DFT results

Within vdW-DF-C09, cubic titanium nitride fluoride (TiNF) [F-43m, no. 216] (at the lattice parameters of HfNF) is found to have a calculated band gap of 1.43 eV.

Within B3PW91, hexagonal mercury sulfide (HgS) [P63mc, no. 186] is found to have a calculated band gap of 0.00 eV. When HgS (red HgS, P3121) is measured, the band gap is 2.1 eV.

tetragonal BaHfO2S [P4/mmm, no. 123] was studied in PBEsol, where its calculated band gap equals 1.99 eV.

Within HSE06, cubic CoCr4O8Zn [F-43m, no. 216] is found to have a calculated band gap of 4.19 eV.

orthorhombic Al3CuNb2Ru4 [Amm2, no. 38] (ε_biax = -0.8% in the (010) plane) was studied in LDA, where its calculated band gap equals 0.00 eV.

Within B3LYP, gamma-CuBr [F-43m] is found to have a calculated band gap of 2.55 eV. Experiment gives it a band gap of 3.0 eV (zincblende, direct, approximate).

Within AM05, tetragonal BST50 (BaSrTi2O6) [P4mm, no. 99] (ε_biax = +1.5% in the (001) plane) is found to have a calculated band gap of 1.76 eV. Experimentally, Ba0.5Sr0.5TiO3 (alloy, Pm-3m) has an optical gap of 3.05 eV (film, spin-coated at 5500 rpm on Si(100), annealed 850 C, reflectance Tauc plot).

Within r2SCAN, rhombohedral NbO4Zr [R-3m, no. 166] is found to have a calculated band gap of 0.00 eV.

SnGe5Si10 [P1] (-1.2% uniaxial strain along [010]) was studied in GFN1-xTB (tight binding) (remark: doubtful: the k-points may have missed a band edge, or a crossing of bands), where its calculated band gap equals 0.16 eV.

B2 IrY [Pm-3m, no. 221] was studied in rVV10, where its calculated band gap equals 0.00 eV.

Within PBEsol, Ba2FeNbO6 [Fm-3m] is found to have a calculated band gap of 0.00 eV.

Within PBEsol, monoclinic AlGaN4Y2 [P2/m, no. 10] is found to have a calculated band gap of 1.01 eV.

Hf2Zr2C3N [R3m] (+1.5% uniaxial strain along [0001], other dimensions held) was studied in LDA, where its calculated band gap equals 0.00 eV.

Within PBEsol, trigonal FLi2 [P-3m1, no. 164] (uniaxially strained by +1.6% along [11-20]) is found to have a calculated band gap of 0.00 eV.

Within PBEsol+D3, rhombohedral Ba2STe [R-3m, no. 166] is found to have a calculated band gap of 1.33 eV.

wurtzite tin carbide [P63mc, no. 186] (ε_biax = +1.5% in the (0001) plane) was studied in PBE0@PBE, where its calculated band gap equals 2.01 eV.